Calculated properties

gaseous Nb(NH2)4, name: tetraamidoniobium by CCSD(T)//ωB97X-D3(BJ) (remark: not checked against measurements; a ground state's spin is unsure; the ion is at best metastable) → adiabatic EA -0.28 eV, vertical detachment energy (VDE) of the anion 0.70 eV